First-principles data

According to hybrid DFT (HSE06), YZr₃Al₈ (R3m) has a volume of 18 Å³ per atom.
According to DFT (r2SCAN), HfZr₂Rh₆Ga₃ (Immm) (at 2.5 gigapascals) has a lowest optical phonon at the zone centre (negative if imaginary) of 101.5 cm⁻¹.
According to CHGNet 0.3.0 (machine-learned potential), MnAlF₅ (Immm) (+2.4% (100) biaxial strain, out-of-plane dimension fixed) has a lowest optical phonon at the zone centre (negative if imaginary) of 63.07 cm⁻¹.
At the GAM level, CaN2 (I4/mmm) (on the lattice of SrN2) shows a density of states within about 0.2 eV of the Fermi level of 0.551 states/eV per atom, a mean Fermi velocity of 4.493 10⁵ m/s, a Drude plasma energy (mean over directions) of 4.471 eV, a Drude plasma energy (in the basal plane) of 3.693 eV, a Drude plasma energy (along c) of 5.718 eV and a resistivity times mean free path, ρλ (mean over directions) of 12.42 10⁻¹⁶ Ω m².
According to DFT-PBEsol, LiZnPSe₄ (I-4) has a volume of 24 Å³ per atom.
At the PET-OMAD-S (machine-learned potential) level, zirconium orthogermanate (Cmmm) shows a lowest optical phonon at the zone centre (negative if imaginary) of 109.6 cm⁻¹.
At the DFT (r2SCAN) level, ordered Mg₀.₆Zn₀.₄O (R-3m) shows a mean lattice thermal conductivity at 300 K of 10.81 W/(m K), a lattice thermal conductivity across the c axis at 300 K of 12.68 W/(m K), a lattice thermal conductivity along the c axis at 300 K of 7.069 W/(m K) and a mean lattice thermal conductivity at 300 K with a single isotope of each element of 11.13 W/(m K).
According to rSCAN, Hf₂VIn (P4/mmm) has a density of states within about 0.2 eV of the Fermi level of 0.971 states/eV per atom and a mean Fermi velocity of 3.024 10⁵ m/s.
According to DFT-PBEsol, NaLiGa2S4 (I-4) has a bulk modulus of 41 GPa.
At the hybrid DFT (HSE06) level, FeIr₃ (P4/mmm) (+2.25% equibiaxial strain in (001)) shows a net moment of 0.0 μB per atom.
At the hybrid DFT (HSE06) level, LaCaNi₄In₂ (P-6m2) shows a calculated band gap of 0.0 eV.
At the PET-OMat-S+D3(BJ) (machine-learned potential) level, Ga2SSeTe (Cm) (remark: without LO-TO splitting) shows a top optical phonon of 316 cm⁻¹.